First-principles data

[DFT-r2SCAN] 4H-SiC, indium substituting for silicon, 4H, hexagonal Si site, charge state -1: In-C bond length (4 nearest C atoms) = 2.12 Å, k_stretch(In–C) for the 4 nearest C atoms = 10.7 eV/Å²